Formula; Symmetry; Theory; Result
RbH₂PO₃Se; Cm; r2SCAN; "m* of holes at 7° from the a-axis 3.2 m_e; hole eff. mass (b direction) 3.7 m_e; hole effective mass at 7° from the c* axis 14 m_e"
Rb₂BaNpS₄; P2/m; r2SCAN+rVV10; "a-axis hole effective mass 1.2 m_e; hole eff. mass (b direction) 1.9 m_e; out-of-plane hole effective mass (⊥ ab) 7.4 m_e"
LaInBr₄; R3̄m; r2SCAN+rVV10; "m_h* (ab plane) 2.5 m_e; hole eff. mass (c direction) 3.4 m_e"
C₆H₂K₂N₂O₄; Pnma; r2SCAN+rVV10; "hole eff. mass (b direction) 3.7 m_e; hole eff. mass (c direction) 14 m_e; a-axis hole effective mass 40 m_e"